DFT results

PBEsol ΔSCF on r²SCAN+rVV10 geometries run on clean (0001) face of Al2O3 in the alpha phase, Al atom (bonded to 3 C, and to 3 O of the surface) of intact adsorbed AlMe3, coverage 0.73 per nm² (remark: its lab check passed, but had no case like this; at best metastable, as a reacted form is lower) finished: core-level Al 2p3/2 binding-energy shift (relative to the substrate's own line) = 1.15 eV